Simulation summary

## monoclinic Al2 B3 N3 P2 (No. 8)
PET-OMat-S (machine-learned potential) results
remark: without LO-TO splitting
highest optical phonon frequency at Γ: 955 1/cm

## hexagonal Ba1 Li1 P1 (No. 189)
PBE+D3(BJ) results
remark: without LO-TO splitting
highest optical phonon frequency at Γ: 305 1/cm

## trigonal Ge1 Si2 (No. 164), uniaxial strain ∥ [1-100]: +1.2%
GFN1-xTB (tight binding) results
remark: without LO-TO splitting
highest optical phonon frequency at Γ: 431 1/cm

## half-Heusler ScPdSb
GGA-PBEsol results
remark: without LO-TO splitting
highest optical phonon frequency at Γ: 220 1/cm